First-principles data

BaSrBi₅Sb in P4/mmm, no. 123 | DFT (r2SCAN) (remark: doubtful: it includes the strain energy of another functional's geometry) | formation energy: -0.47 eV per atom